First-principles data

[r2SCAN meta-GGA] Ti4K2O9 (space group #12), -1.2% axial strain in the [010] direction: strain energy E_s = 1.089 meV atom⁻¹, uniaxial stress (tension positive) = -2.192 GPa